DFT results

Compound; Symmetry; Theory; Electronic dielectric permittivity ε_el (r2SCAN meta-GGA)
RhNbO4; I4_1md; r2SCAN; 8.63
Li5SbO5; C2/m; r2SCAN; 3.04
Zn2SnAs2I2; P-4m2; r2SCAN; 7.19
beryllium selenate; I-4; r2SCAN; 2.68
Ba(BrO3)2; Pa-3; r2SCAN; 3.04
LuZnPO; R-3m; r2SCAN; 7.79
NaInSeS; R3m; r2SCAN; 5.93
ordered Ge0.5Si0.5As; P2/m; r2SCAN; 6.96
Zr(CN2)2; Pbcn; r2SCAN; 4.76
lutetium oxyfluoride; F-43m; r2SCAN; 3.38
gallium monoxide; Imm2; r2SCAN; 4.10
CdI; R3m; r2SCAN; 5.19
ZrSn3O8; Pmn2_1; r2SCAN; 4.24
Hg2GeSe4; P-42m; r2SCAN; 8.80
Al2Ti2GeO9; C2/c; r2SCAN; 4.73
ottemannite tin sesquisulfide; -; r2SCAN; 8.61